Computed values

compound; case; method; remark; E_t − E_v (0/-1), In₀.₅Ga₀.₅As [eV]; E_t − E_v (-1/-2), In₀.₅Ga₀.₅As [eV]
an As dangling bond (backed by one As, one Ga and one In) with S in place of the As near the interface of Al2O3 on As-terminated In0.5Ga0.5As(001); 1.3 Å into the In0.5Ga0.5As from interface 2, the lower As-terminated (001) face of In0.5Ga0.5As against Al2O3; TASK; "one site in one model; a metastable level in HSE06; the same calculation in HSE06 missed its lab check"; 0.49; 0.43